First-principles data

Ni4Bi3Sb (space group P-3m1, No. 164), P-3m1 ordering, 50% unlike pairs by DFT (PBEsol) => volume 18.4 Å³ per atom
CdSn3Te4 (space group P-43m) by DFT-LDA => volume 40.8 Å³ per atom
SbGaAs2 (space group R3m, No. 160) by r2SCAN+rVV10 => volume 28.8 Å³ per atom
InBPSb (space group R3m) by optB88-vdW => volume 22.8 Å³ per atom